First-principles data

orthorhombic intermetallic SrPdIn(010) (Pnma); the study of adsorption in HSE06+D4 (starting from r2SCAN's structures); adsorption energy of S by HSE06+D4 -2.222 eV
tetragonal intermetallic ScCu3(112) (I4/mmm); the study of adsorption in HSE06+D4 (starting from r2SCAN's structures); adsorption energy of S by HSE06+D4 -3.17 eV